Simulation summary

PBEsol gives the (110) surface of SrPdCdGa2 [P4/nmm] (6.6 Å film) a γ_surf of 1.0 J/m^2. PBEsol gives the (100) surface of gamma-Nb4N3 [I4/mmm] (10.9 Å film) a γ_surf of 1.9 J/m^2. PBEsol predicts that the (100) surface of Al2B3N5 [C2] (9.4 Å film) has a γ_surf of 2.4 J/m^2. PET-OMat-S (machine-learned potential) predicts that a chalcopyrite cadmium germanium diarsenide(110) slab (12.6 Å slab) has a γ_surf of 0.4 J/m^2. SevenNet-l3i5 (machine-learned potential) predicts that a CdHgTe2(11-20) slab [P3m1] (6.9 Å slab) has a γ_surf of 0.1 J/m^2. EAM (force field) predicts that a CoCu(11-20) slab [P-6m2] (6.1 Å slab) has a γ_surf of 2.0 J/m^2. PBE predicts that an ε-iron monosilicide(001) slab [P2_13] (6.7 Å slab) (remark: doubtful) has a γ_surf of 2.4 J/m^2. PBEsol gives the (001) surface of α-cristobalite GeO2 [P41212] (14.4 Å film) a γ_surf of 1.5 J/m^2. PBEsol predicts that a CeRh2P2(100) slab [P4/nmm] (4.1 Å slab) has a γ_surf of 1.5 J/m^2. PBE predicts that a ZrTaSi4(110) slab [F222] (4.3 Å slab) (remark: doubtful: it includes the strain energy of another functional's geometry) has a γ_surf of 1.8 J/m^2. PBE gives a FeB-type titanium monosilicide(001) slab (9.9 Å slab) (remark: doubtful: it includes the strain energy of another functional's geometry) a γ_surf of 2.4 J/m^2. LDA predicts that a TiWCN(11-20) slab [P3m1] (4.3 Å slab) has a γ_surf of 3.6 J/m^2.